## NbAsO5 [P4/nmm]
DFT-PBEsol results
energy of formation: -1.99 eV/atom

## AsIn2AlO6 [R3]
DFT-PBEsol results
energy of formation: -1.78 eV/atom